Calculated properties

When perovskite SrTiO3 with 3 Ba for Sr in 4 formula units (lowest arrangement found, (001) film at 0% biaxial strain, space group Pm, pseudocubic axes a ≤ b, single domain at 0 K and fixed strain) is calculated with LDA (remark: the same calculation in r2SCAN+rVV10 missed its lab check; for one orientation of the dopants; seems to include a switch that may be irreversible; the cell is polar, so this may be a frozen ferroelectric's response; omits the quantum motion that keeps real SrTiO3 non-polar), the permittivity between fields of ±1 MV/cm (normal to the film) is 250, the polarization induced by 1 MV/cm (normal to the film, in the stiffer sense) is 8.12 μC/cm² and the energy density stored at 1 MV/cm (normal to the film, in the stiffer sense) is 3.48 J/cm³.

We ran r²SCAN+rVV10 with PBEsol's Born charges and ε∞ on a rutile TiO₂ supercell (8 formula units) containing 1 oxygen vacancy and 1 Be substituting for Ti (most stable configuration found, fully relaxed cell, P1 symmetry, parent rutile axes a ≤ b, monodomain response at 0 K and fixed strain) (remark: this method missed its lab check; the cell is polar, so this may be a frozen ferroelectric's response; undoped rutile TiO2 comes out much too soft) and found that its permittivity between fields of ±1 MV/cm (along c) is 52.7, its polarization induced by 1 MV/cm (along c, in the stiffer sense) is 4.53 μC/cm², its energy density stored at 1 MV/cm (along c, in the stiffer sense) is 2.24 J/cm³, its polarization induced by 1 MV/cm (along c, in the softer sense) is 4.62 μC/cm² and its energy density stored at 1 MV/cm (along c, in the softer sense) is 2.29 J/cm³.

When Sn-doped CaTiO₃ perovskite (6 Sn replacing Ti per 8 f.u.) (single stress-free SQS, space group P21, pseudocubic axes a ≤ b ≤ c, single-domain response at 0 K and constant strain) is calculated with PBEsol (remark: not checked against measurements; r2SCAN+rVV10 overestimates undoped CaTiO3's permittivity), the permittivity between fields of ±1 MV/cm (along b) is 28.5, the polarization induced by 1 MV/cm (along b, in the stiffer sense) is 2.35 μC/cm², the energy density stored at 1 MV/cm (along b, in the stiffer sense) is 1.16 J/cm³, the polarization induced by 1 MV/cm (along b, in the softer sense) is 2.52 μC/cm² and the energy density stored at 1 MV/cm (along b, in the softer sense) is 1.27 J/cm³.

We ran PBEsol on rutile TiO2 with 1 Al for Ti and 1 Ta for Ti in 8 formula units (lowest arrangement found, (101) film clamped to the lattice of RuO2, space group P1, the ideal rutile cell's axes, single domain at 0 K and fixed strain) (remark: the same calculation in r2SCAN+rVV10 missed its lab check; for one orientation of the dopants; undoped rutile TiO2 comes out much too soft) and found that its permittivity between fields of ±1 MV/cm (normal to the film) is 124, its polarization induced by 1 MV/cm (normal to the film, in the stiffer sense) is 10.00 μC/cm² and its energy density stored at 1 MV/cm (normal to the film, in the stiffer sense) is 4.75 J/cm³.

We ran r²SCAN+rVV10 with PBEsol's Born charges and ε∞ on Be-doped rock-salt MgO (4 Be replacing Mg in 16 formula units) (one quasi-random cell, (001) film clamped to the lattice of NbN, space group P1, pseudocubic axes a ≤ b, single domain at 0 K and fixed strain) (remark: not checked against measurements; the rock-salt cell is far from its ideal form; r2SCAN+rVV10 misses the rise in permittivity seen in real (Be,Mg)O films) and found that its permittivity between fields of ±1 MV/cm (normal to the film) is 9.52, its polarization induced by 1 MV/cm (normal to the film, in the stiffer sense) is 0.74 μC/cm² and its energy density stored at 1 MV/cm (normal to the film, in the stiffer sense) is 0.37 J/cm³.

When a Ruddlesden-Popper Sr₂TiO₄ supercell (4 f.u.) in which Ca replaces 1 of the Sr atoms (stress-free, space group Cm, the ideal Ruddlesden-Popper cell's axes a ≤ b, single domain at 0 K and fixed strain) is calculated with LDA (remark: the same calculation in r2SCAN+rVV10 missed its lab check; the cell is polar, so this may be a frozen ferroelectric's response), the permittivity between fields of ±1 MV/cm (along a) is 64.1, the polarization induced by 1 MV/cm (along a) is 5.58 μC/cm² and the energy density stored at 1 MV/cm (along a) is 2.74 J/cm³.

We ran r²SCAN+rVV10 with PBEsol's Born charges and ε∞ on KTaO₃ in its perovskite form ((001) film at +2% biaxial strain, space group Amm2, pseudocubic axes a ≤ b, single domain at 0 K and fixed strain) (remark: this method missed its lab check; the cell is polar, so this may be a frozen ferroelectric's response; the soft mode is very sensitive to the pseudopotentials) and found that its permittivity between fields of ±1 MV/cm (normal to the film) is 49.1, its polarization induced by 1 MV/cm (normal to the film) is 4.26 μC/cm² and its energy density stored at 1 MV/cm (normal to the film) is 2.11 J/cm³.

We ran PBEsol on a (001) superlattice of rutile TiO2 and HfO2 (2 and 2 cation planes in turn, stress-free, space group I-4, the ideal rutile cell's axes a ≤ b, single domain at 0 K and fixed strain) (remark: the same calculation in r2SCAN+rVV10 missed its lab check; functionals give different space groups; undoped rutile TiO2 comes out much too soft) and found that its permittivity between fields of ±1 MV/cm (normal to the layers) is 56.8, its polarization induced by 1 MV/cm (normal to the layers) is 4.94 μC/cm² and its energy density stored at 1 MV/cm (normal to the layers) is 2.46 J/cm³.

When anatase TiO2 with 1 Sr for Ti and 2 F for O in 8 formula units (lowest arrangement found, stress-free, space group P-42m, the ideal anatase cell's axes a ≤ b, single domain at 0 K and fixed strain) is calculated with LDA (remark: the same calculation in r2SCAN+rVV10 missed its lab check), the permittivity between fields of ±1 MV/cm (along b) is 39.0, the polarization induced by 1 MV/cm (along b) is 3.36 μC/cm² and the energy density stored at 1 MV/cm (along b) is 1.66 J/cm³.

We ran r²SCAN+rVV10 with PBEsol's Born charges and ε∞ on perovskite SrTiO3 with 1 Zr for Ti in 4 formula units ((110) film at 0% biaxial strain, space group P1, pseudocubic axes a ≤ b, single domain at 0 K and fixed strain) (remark: this method missed its lab check; for one orientation of the dopants; seems to include a switch that may be irreversible; the cell is polar, so this may be a frozen ferroelectric's response; omits the quantum motion that keeps real SrTiO3 non-polar) and found that its permittivity between fields of ±1 MV/cm (normal to the film) is 225, its polarization induced by 1 MV/cm (normal to the film, in the stiffer sense) is 5.90 μC/cm² and its energy density stored at 1 MV/cm (normal to the film, in the stiffer sense) is 2.78 J/cm³.

We ran LDA on rutile TiO2 with 2 Al for Ti and 1 O vacancy in 8 formula units (lowest arrangement found, (100) film at 0% biaxial strain, space group Cm, the ideal rutile cell's axes, single domain at 0 K and fixed strain) (remark: the same calculation in r2SCAN+rVV10 missed its lab check; undoped rutile TiO2 comes out much too soft) and found that its permittivity between fields of ±1 MV/cm (normal to the film) is 31.4, its polarization induced by 1 MV/cm (normal to the film, in the stiffer sense) is 2.59 μC/cm² and its energy density stored at 1 MV/cm (normal to the film, in the stiffer sense) is 1.28 J/cm³.

When anatase TiO2 with 1 Be for Ti and 2 F for O in 16 formula units (lowest arrangement found, stress-free, space group P1, the ideal anatase cell's axes a ≤ b, single domain at 0 K and fixed strain) is calculated with LDA (remark: the same calculation in r2SCAN+rVV10 missed its lab check; the cell is polar, so this may be a frozen ferroelectric's response), the permittivity between fields of ±1 MV/cm (along b) is 49.2, the polarization induced by 1 MV/cm (along b) is 4.27 μC/cm² and the energy density stored at 1 MV/cm (along b) is 2.13 J/cm³.

When a coherent, periodic (001) multilayer of perovskite-phase SrTiO₃ and LaAlO₃ (1 and 1 cation planes in turn, stress-free, space group P4bm, pseudocubic axes a ≤ b, single domain at 0 K and fixed strain) is calculated with LDA (remark: the same calculation in r2SCAN+rVV10 missed its lab check; omits the quantum motion that keeps real SrTiO3 non-polar), the permittivity between fields of ±1 MV/cm (normal to the layers) is 25.9, the polarization induced by 1 MV/cm (normal to the layers, in the stiffer sense) is 2.21 μC/cm², the energy density stored at 1 MV/cm (normal to the layers, in the stiffer sense) is 1.10 J/cm³, the polarization induced by 1 MV/cm (normal to the layers, in the softer sense) is 2.21 μC/cm² and the energy density stored at 1 MV/cm (normal to the layers, in the softer sense) is 1.11 J/cm³.

When perovskite CaTiO₃ with 1 Al and 1 Ta both substituting for Ti per 8 formula units (lowest arrangement found, stress-free, space group P-1, pseudocubic axes a ≤ b ≤ c, single domain at 0 K and fixed strain) is calculated with PBEsol (remark: the same calculation in r2SCAN+rVV10 missed its lab check; r2SCAN+rVV10 overestimates undoped CaTiO3's permittivity), the permittivity between fields of ±1 MV/cm (along c) is 132, the polarization induced by 1 MV/cm (along c) is 11.61 μC/cm² and the energy density stored at 1 MV/cm (along c) is 4.34 J/cm³.

When an anatase TiO₂ supercell of 8 formula units with 1 Ca substituting for Ti and 2 F for O (lowest-energy config. found, stress = 0, SG P4̄2m, ideal anatase axes, a ≤ b, single domain, const. strain, T = 0 K) is calculated with PBEsol (remark: the same calculation in r2SCAN+rVV10 missed its lab check), the permittivity between fields of ±1 MV/cm (along b) is 46.4, the polarization induced by 1 MV/cm (along b) is 4.02 μC/cm² and the energy density stored at 1 MV/cm (along b) is 2.01 J/cm³.

When perovskite TbScO3 (stress-free, space group Pnma, pseudocubic axes a ≤ b ≤ c, single domain at 0 K and fixed strain) is calculated with PBEsol (remark: not checked against measurements), the permittivity between fields of ±1 MV/cm (along c) is 29.9, the polarization induced by 1 MV/cm (along c) is 2.56 μC/cm² and the energy density stored at 1 MV/cm (along c) is 1.28 J/cm³.

When the Ruddlesden-Popper phase Sr₃Hf₂O₇ ((001) film at 0% biaxial strain, space group Cmc21, the ideal Ruddlesden-Popper cell's axes a ≤ b, single domain at 0 K and fixed strain) is calculated with LDA (remark: not checked against measurements), the permittivity between fields of ±1 MV/cm (normal to the film) is 17.0, the polarization induced by 1 MV/cm (normal to the film) is 1.41 μC/cm² and the energy density stored at 1 MV/cm (normal to the film) is 0.71 J/cm³.

We ran PBEsol on a rutile TiO₂ supercell (16 formula units) containing 1 oxygen vacancy and 2 Al substituting for Ti (lowest-energy configuration found, (001) film under +2% biaxial strain, space group Cm, ideal rutile axes with a ≤ b, single domain at 0 K and constant strain) (remark: the same calculation in r2SCAN+rVV10 missed its lab check; the rutile cell can't hold a distortion that may lower it; seems to include a switch that may be irreversible; the cell is polar, so this may be a frozen ferroelectric's response; undoped rutile TiO2 comes out much too soft) and found that its permittivity between fields of ±1 MV/cm (normal to the film) is 297, its polarization induced by 1 MV/cm (normal to the film, in the stiffer sense) is 9.57 μC/cm² and its energy density stored at 1 MV/cm (normal to the film, in the stiffer sense) is 3.95 J/cm³.

We ran PBEsol on a coherent, periodic (001) multilayer of perovskite-phase SrTiO₃ and CaHfO₃ (1 and 1 cation planes in turn, stress-free, space group Pc, pseudocubic axes a ≤ b, single domain at 0 K and fixed strain) (remark: the same calculation in r2SCAN+rVV10 missed its lab check; the cell is polar, so this may be a frozen ferroelectric's response; omits the quantum motion that keeps real SrTiO3 non-polar) and found that its permittivity between fields of ±1 MV/cm (normal to the layers) is 65.2, its polarization induced by 1 MV/cm (normal to the layers, in the stiffer sense) is 5.41 μC/cm², its energy density stored at 1 MV/cm (normal to the layers, in the stiffer sense) is 2.65 J/cm³, its polarization induced by 1 MV/cm (normal to the layers, in the softer sense) is 5.96 μC/cm² and its energy density stored at 1 MV/cm (normal to the layers, in the softer sense) is 3.04 J/cm³.

When TiO₂ (rutile) (stress-free, space group P42/mnm, the ideal rutile cell's axes a ≤ b, single domain at 0 K and fixed strain) is calculated with r²SCAN+rVV10 with PBEsol's Born charges and ε∞ (remark: this method missed its lab check; undoped rutile TiO2 comes out much too soft), the permittivity between fields of ±1 MV/cm (along c) is 304, the polarization induced by 1 MV/cm (along c) is 26.85 μC/cm² and the energy density stored at 1 MV/cm (along c) is 11.30 J/cm³.

When a rutile TiO₂ supercell (8 formula units) containing 1 oxygen vacancy and 2 Y substituting for Ti (lowest-energy configuration found, (110) film under -2% biaxial strain, space group Cm, ideal rutile axes with a ≤ b, single domain at 0 K and constant strain) is calculated with PBEsol (remark: the same calculation in r2SCAN+rVV10 missed its lab check; for one orientation of the dopants; the cell is polar, so this may be a frozen ferroelectric's response; its symmetry isn't settled; undoped rutile TiO2 comes out much too soft), the permittivity between fields of ±1 MV/cm (normal to the film) is 16.2, the polarization induced by 1 MV/cm (normal to the film, in the stiffer sense) is 1.33 μC/cm² and the energy density stored at 1 MV/cm (normal to the film, in the stiffer sense) is 0.66 J/cm³.

When an anatase cell of 12 TiO₂ units in which yttrium replaces 2 of the titanium atoms and 1 oxygen atom is missing (stress-free P1 cell, most stable atomic arrangement found, axes from the ideal anatase lattice (a ≤ b), evaluated for a single domain at 0 K with strain clamped) is calculated with LDA (remark: the same calculation in r2SCAN+rVV10 missed its lab check; the cell is polar, so this may be a frozen ferroelectric's response), the permittivity between fields of ±1 MV/cm (along a) is 47.2, the polarization induced by 1 MV/cm (along a, in the stiffer sense) is 3.58 μC/cm², the energy density stored at 1 MV/cm (along a, in the stiffer sense) is 1.74 J/cm³, the polarization induced by 1 MV/cm (along a, in the softer sense) is 4.61 μC/cm² and the energy density stored at 1 MV/cm (along a, in the softer sense) is 2.42 J/cm³.

When anatase TiO2 with 1 Y for Ti and 1 Cl for O in 8 formula units (lowest arrangement found, stress-free, space group P1, the ideal anatase cell's axes a ≤ b, single domain at 0 K and fixed strain) is calculated with LDA (remark: the same calculation in r2SCAN+rVV10 missed its lab check; functionals give different space groups; the cell is polar, so this may be a frozen ferroelectric's response), the permittivity between fields of ±1 MV/cm (along b) is 56.3, the polarization induced by 1 MV/cm (along b, in the stiffer sense) is 4.36 μC/cm², the energy density stored at 1 MV/cm (along b, in the stiffer sense) is 2.01 J/cm³, the polarization induced by 1 MV/cm (along b, in the softer sense) is 5.42 μC/cm² and the energy density stored at 1 MV/cm (along b, in the softer sense) is 2.62 J/cm³.

When TiO₂:Sn (rutile, 6 Sn_Ti in 8 f.u.) (one quasi-random cell, stress-free, space group Imm2, the ideal rutile cell's axes a ≤ b, single domain at 0 K and fixed strain) is calculated with LDA (remark: the same calculation in r2SCAN+rVV10 missed its lab check; functionals disagree on whether it's polar; undoped rutile TiO2 comes out much too soft), the permittivity between fields of ±1 MV/cm (along b) is 62.5, the polarization induced by 1 MV/cm (along b) is 5.44 μC/cm² and the energy density stored at 1 MV/cm (along b) is 1.97 J/cm³.